1. (101)-oriented Pd2Al surface in Pnma: DFT (r2SCAN) surface formation energy 1.71 J/m2
2. (015)-oriented Ni7Sn8 surface in P2/m, non-spin-polarized: DFT (r2SCAN) surface formation energy 1.07 J/m2
3. (211)-oriented ullmannite-type NiSbSe surface, non-spin-polarized: DFT (r2SCAN) surface formation energy 0.65 J/m2
4. (111)-oriented Sc2Ir6B surface in Fm-3m: DFT (r2SCAN) surface formation energy 2.60 J/m2
5. (311)-oriented PrAg2In surface in Fm-3m: DFT (r2SCAN) surface formation energy 1.04 J/m2
6. (11-20)-oriented CaNb2N3 surface in P6_3/mcm: DFT (r2SCAN) surface formation energy 1.82 J/m2
7. (20-1)-oriented Bi3ScS6 surface in P2_1/m: DFT (r2SCAN) surface formation energy 0.24 J/m2
8. (321)-oriented Li4CdIn3 surface in Im-3m: r2SCAN+rVV10 surface formation energy 0.82 J/m2
9. (210)-oriented MnAl2O4 spinel surface in Fd-3m: r2SCAN+U (remark: may be polar) surface formation energy 2.00 J/m2
10. (110)-oriented KC2O2N5 surface in P-1: DFT (r2SCAN) surface formation energy 0.20 J/m2
11. (100)-oriented Mg2Cd3TeS4 surface in I-4m2: r2SCAN+rVV10 surface formation energy 0.57 J/m2
12. (110)-oriented FeCo4Al3 surface in Im-3m: DFT (r2SCAN) surface formation energy 2.37 J/m2
13. (310)-oriented Hg3BeSe4 surface in P-43m: DFT (r2SCAN) (remark: perhaps lowered by a distortion) surface formation energy 0.24 J/m2
14. FeAl4Si in I4/mcm, (114) surface, no spin: DFT (r2SCAN) surface formation energy 1.52 J/m2
15. (10-10)-oriented hexagonal Sm(OH)3 surface: r2SCAN+rVV10 surface formation energy 0.57 J/m2
16. (001)-oriented Au4HgIn3 surface in Pmm2: r2SCAN+rVV10 surface formation energy 0.81 J/m2
17. (110)-oriented ZnZrNb2O8 surface in P2: r2SCAN+rVV10 surface formation energy 1.60 J/m2
18. (10-11)-oriented CaCd2P2 surface in P-3m1: DFT (r2SCAN) surface formation energy 0.54 J/m2
19. PbPdBr6 in C2/c, (011) surface: DFT (r2SCAN) surface formation energy 0.11 J/m2
20. (11-20)-oriented MgPt3Ga3 surface in R-3: DFT (r2SCAN) surface formation energy 1.31 J/m2
21. (010)-oriented Mn2CoSn surface in Imm2: DFT (r2SCAN) surface formation energy 1.29 J/m2
22. (20-3)-oriented RbNaCd3O4 surface in Cm: DFT (r2SCAN) (remark: may be polar) surface formation energy 0.58 J/m2
23. (111)-oriented Cd2Zn surface in Fm-3m: DFT (r2SCAN) surface formation energy 0.65 J/m2
24. (0001)-oriented KYTe2 surface in R-3m: DFT (r2SCAN) surface formation energy 0.42 J/m2